Simulation summary

[PBEsol] tetragonal scandium nickel silicide ScNi₂Si₂ (space group I4/mmm): e-ph resistivity at 300 K (I ∥ ab) = 19.82 uOhm cm, ρc (phonon-limited, 300 K) = 10.65 uOhm cm, electron-phonon coupling parameter = 0.332, electron mean free path at 300 K = 6.627 nm
[r²SCAN] tetragonal intermetallic TiAuZn₂ (space group P4/mmm): e-ph resistivity at 300 K (I ∥ ab) = 22.85 uOhm cm, ρc (phonon-limited, 300 K) = 48.49 uOhm cm, electron-phonon coupling parameter = 0.627, electron mean free path at 300 K = 3.494 nm
[r²SCAN] ScPdIn2 (space group P4/mmm): e-ph resistivity at 300 K (I ∥ ab) = 27.16 uOhm cm, ρc (phonon-limited, 300 K) = 19.81 uOhm cm, electron-phonon coupling parameter = 0.329, electron mean free path at 300 K = 5.328 nm
[r²SCAN] rhombohedral intermetallic BaSrPtGa (space group R3m) (remark: doubtful): e-ph resistivity at 300 K (I ∥ ab) = 53.68 uOhm cm, electron-phonon coupling parameter = 0.544
[r²SCAN] trigonal titanium niobium aluminum carbide TiNb₅Al₂C₄ (space group P3m1): e-ph resistivity at 300 K (I ∥ ab) = 38.59 uOhm cm, ρc (phonon-limited, 300 K) = 159.8 uOhm cm, electron-phonon coupling parameter = 0.501, electron mean free path at 300 K = 5.268 nm
[PBEsol] rhombohedral tantalum zirconium carbide TaZrC₂ (space group R3m), on the lattice of TaNbC2: e-ph resistivity at 300 K (I ∥ ab) = 33.80 uOhm cm, ρc (phonon-limited, 300 K) = 61.84 uOhm cm, electron-phonon coupling parameter = 0.705, electron mean free path at 300 K = 3.326 nm
[PBEsol] hexagonal hafnium disilicide (space group P6₄22): e-ph resistivity at 300 K (I ∥ ab) = 14.80 uOhm cm, ρc (phonon-limited, 300 K) = 19.75 uOhm cm, electron-phonon coupling parameter = 0.400, electron mean free path at 300 K = 8.494 nm [experiment: HfSi2 (orthorhombic, Cmcm): resistivity 60 μΩ cm (298 K)]
[PBEsol] tetragonal intermetallic Rh₂PdAl (space group I4/mmm), on the lattice of Rh2PdSn: e-ph resistivity at 300 K (I ∥ ab) = 69.29 uOhm cm, ρc (phonon-limited, 300 K) = 83.08 uOhm cm, electron-phonon coupling parameter = 0.872, electron mean free path at 300 K = 1.780 nm
[PBEsol] tetragonal intermetallic WMoGa (space group I4mm): e-ph resistivity at 300 K (I ∥ ab) = 73.27 uOhm cm, ρc (phonon-limited, 300 K) = 44.06 uOhm cm, electron-phonon coupling parameter = 1.547, electron mean free path at 300 K = 2.244 nm
[r²SCAN] tetragonal niobium cobalt boride NbCo₂B₂ (space group I4/mmm): e-ph resistivity at 300 K (I ∥ ab) = 20.28 uOhm cm, ρc (phonon-limited, 300 K) = 7.971 uOhm cm, electron-phonon coupling parameter = 0.379, electron mean free path at 300 K = 6.343 nm
[r²SCAN] trigonal indium gallium telluride In₂GaTe₃ (space group P3̄m1), -2% biaxial strain in the (0001) plane: e-ph resistivity at 300 K (I ∥ ab) = 29.11 uOhm cm, ρc (phonon-limited, 300 K) = 27.81 uOhm cm, electron-phonon coupling parameter = 0.716, electron mean free path at 300 K = 5.382 nm
[PBEsol] trigonal lithium oxide Li₃O (space group P3̄1m) (remark: doubtful): e-ph resistivity at 300 K (I ∥ ab) = 39.18 uOhm cm, ρc (phonon-limited, 300 K) = 58.86 uOhm cm, electron-phonon coupling parameter = 0.147, electron mean free path at 300 K = 15.42 nm
[r²SCAN] tetragonal calcium iridium aluminum silicide Ca₂Ir₂AlSi (space group P4mm): e-ph resistivity at 300 K (I ∥ ab) = 27.32 uOhm cm, ρc (phonon-limited, 300 K) = 29.20 uOhm cm, electron-phonon coupling parameter = 0.240, electron mean free path at 300 K = 8.042 nm
[r²SCAN] TiZnAl2 (space group I4/mmm): e-ph resistivity at 300 K (I ∥ ab) = 18.55 uOhm cm, ρc (phonon-limited, 300 K) = 18.46 uOhm cm, electron-phonon coupling parameter = 0.382, electron mean free path at 300 K = 5.684 nm
[r²SCAN] tetragonal intermetallic BaCaCu (space group P4/nmm): e-ph resistivity at 300 K (I ∥ ab) = 43.67 uOhm cm, ρc (phonon-limited, 300 K) = 47.86 uOhm cm, electron-phonon coupling parameter = 0.501, electron mean free path at 300 K = 4.611 nm
[r²SCAN] BaRh2Si (space group R-3m): e-ph resistivity at 300 K (I ∥ ab) = 20.00 uOhm cm, ρc (phonon-limited, 300 K) = 46.31 uOhm cm, electron-phonon coupling parameter = 0.282, electron mean free path at 300 K = 8.422 nm
[r²SCAN] tetragonal intermetallic ScRuZn₂ (space group I4/mmm), on the lattice of YRuZn2: e-ph resistivity at 300 K (I ∥ ab) = 20.43 uOhm cm, ρc (phonon-limited, 300 K) = 37.94 uOhm cm, electron-phonon coupling parameter = 0.441, electron mean free path at 300 K = 5.653 nm
[r²SCAN] CuNiIn3 (space group P3m1), on the lattice of PdNiIn3: e-ph resistivity at 300 K (I ∥ ab) = 7.149 uOhm cm, ρc (phonon-limited, 300 K) = 11.31 uOhm cm, electron-phonon coupling parameter = 0.205, electron mean free path at 300 K = 20.79 nm
[r²SCAN] NiAs-type vanadium phosphide (space group P6₃/mmc), started as NiAs type: e-ph resistivity at 300 K (I ∥ ab) = 35.95 uOhm cm, ρc (phonon-limited, 300 K) = 21.57 uOhm cm, electron-phonon coupling parameter = 0.277, electron mean free path at 300 K = 5.418 nm
[PBEsol] Pt2Ge (space group P-62m), on the lattice of Ni2Ge: e-ph resistivity at 300 K (I ∥ ab) = 12.37 uOhm cm, ρc (phonon-limited, 300 K) = 6.433 uOhm cm, electron-phonon coupling parameter = 0.203, electron mean free path at 300 K = 19.86 nm
[r²SCAN] trigonal ordered Nb₂W₀.₅Mo₀.₅ (space group P3̄m1): e-ph resistivity at 300 K (I ∥ ab) = 11.20 uOhm cm, ρc (phonon-limited, 300 K) = 11.15 uOhm cm, electron-phonon coupling parameter = 0.623, electron mean free path at 300 K = 6.174 nm
[r²SCAN] rhombohedral Zr₂CO (space group R3̄m), +0.5% uniaxial strain along [0001]: e-ph resistivity at 300 K (I ∥ ab) = 13.11 uOhm cm, ρc (phonon-limited, 300 K) = 44.45 uOhm cm, electron-phonon coupling parameter = 0.476, electron mean free path at 300 K = 7.499 nm
[r²SCAN] hexagonal tantalum titanium germanide TaTiGe (space group P6̄2m), on the lattice of ZrTiGe (remark: doubtful): e-ph resistivity at 300 K (I ∥ ab) = 197.5 uOhm cm, ρc (phonon-limited, 300 K) = 315.5 uOhm cm, electron-phonon coupling parameter = 0.604, electron mean free path at 300 K = 1.534 nm
[PBEsol] hexagonal Zr₂CN (space group P6₃/mmc): e-ph resistivity at 300 K (I ∥ ab) = 43.01 uOhm cm, ρc (phonon-limited, 300 K) = 43.81 uOhm cm, electron-phonon coupling parameter = 0.764, electron mean free path at 300 K = 3.115 nm